At the DFT (r2SCAN) level, PbZnSe2 in R-3m (at 1.5 GPa) shows an average DOS within approximately ±0.2 eV of the Fermi level of 0.027 states/eV per atom.
According to rVV10+SOC, Ce2IrGe in P21/m (on the lattice of La2IrGe) has a computed energy band gap of 0.00 eV.
According to MACE-MPA-0 (machine-learned potential), Ba2CaNb3O9 in P-3m1 (remark: without LO-TO splitting) has a top zone-centre optical mode of 598 cm⁻¹.
According to optB88-vdW, Zn2GaPN4 in I-4 has a mean atomic volume of 11.0 Å³ per atom.
Experiment gives unstrained NbS (NiAs type, P63/mmc) a = 3.32, c = 6.46 Å (with excess S, X-ray powder diffraction). According to DFT (r2SCAN), NiAs-type NbS (-2.25% uniaxial strain along [11-20]) has a lattice constant a of 3.302 Å, a unit cell dimension c of 6.670 Å, a theoretical density of 6.699 g/cm³, an average nearest-neighbor distance ⟨d_NN⟩ of 2.520 Å, a shortest Nb–neighbor distance in the first coordination shell of 2.520 Å and a d_max from Nb to its first coordination shell of 2.524 Å.
At the DD-r²SCANH level, Hf2PtNiGe2 in R3m shows a computed energy band gap of 1.07 eV.
At the DFT (r2SCAN) level, Pt6Mn5Fe in C2/m (remark: not the ground state) shows a mean atomic volume of 15.1 Å³ per atom.
At the DFT-PBEsol level, WAs2 in C2/m (+1.2% biaxial strain in the (100) plane) shows an average DOS within approximately ±0.2 eV of the Fermi level of 0.379 states/eV per atom, an E_strain of 4.041 meV/atom and a half-trace of the in-plane stress tensor (compression negative) of 3.285 GPa.
According to hybrid DFT (HSE06), SrWO4 in I41/amd has a computed energy band gap of 6.16 eV.
At the DFT-PBEsol level, Mg2Co2Si in P4/mbm shows an average DOS within approximately ±0.2 eV of the Fermi level of 0.693 states/eV per atom, a polycrystalline shear modulus in the Voigt-Reuss-Hill approximation of 61.31 GPa, a Young's modulus E in the Hill approximation of 157.2 GPa, an elastic constant C11 of 215.0 GPa, an elastic constant C12 of 140.9 GPa and an elastic constant C13 of 52.35 GPa.
At the DFT (LDA) level, CsAgF4 in P4/mmm shows a heat of formation of -1.89 eV atom⁻¹.
According to DFT (LDA), W in Fd-3m (+0.75% biaxial strain in the (001) plane) has an average DOS within approximately ±0.2 eV of the Fermi level of 1.337 states/eV per atom, an E_strain of 0.774 meV/atom and a half-trace of the in-plane stress tensor (compression negative) of 1.203 GPa.
According to DFT-PBEsol, NpNi2Si2 in I4/mmm has a mean atomic volume of 14.4 Å³ per atom.
According to hybrid DFT (HSE06), RbTlCu2H4 in F-43m has a heat of formation of 0.06 eV atom⁻¹.
At the mBEEF level, Cs2MnF6 in P-3m1 (remark: doubtful) shows an average electron effective mass of 5.93 mₑ.
According to rev-vdW-DF2, MgCrMn2B4 in Pmmm has an average DOS within approximately ±0.2 eV of the Fermi level of 0.448 states/eV per atom.